Simulation summary

Q: What does HSE06 give for Mn5Ga2Ge (I-4m2) (-2% biaxial strain in the (001) plane) (remark: not the ground state)?
A: The density of states within about 0.4 eV of the Fermi level is 0.417 states/eV per atom and the largest spin moment on one atom is 4.424 μB.

Q: What does TASK give for NaCaIrH6 (P4/nmm)?
A: The electron effective mass is 0.56 electron masses.

Task: estimate the PBEsol result for In3GaN4 (I-42m).
Answer: shear modulus (Hill average) 62.56 GPa, Young's modulus (Hill average) 164.2 GPa, elastic constant C11 193.1 GPa, elastic constant C12 122.8 GPa, elastic constant C13 123.2 GPa and elastic constant C33 190.1 GPa

Q: What does PBEsol give for Hf5FeZn4 (P4/mmm)?
A: The density of states within about 0.2 eV of the Fermi level is 0.434 states/eV per atom, the spin polarisation near the Fermi level is 16.83 %, the largest spin moment on one atom is 0.853 μB, the magnetocrystalline anisotropy (positive for an easy axis) is 0.017 meV/atom, the magnetocrystalline anisotropy per volume (positive for an easy axis) is 0.159 MJ/m³ and the orbital moment of the most magnetic element is 0.034 μB.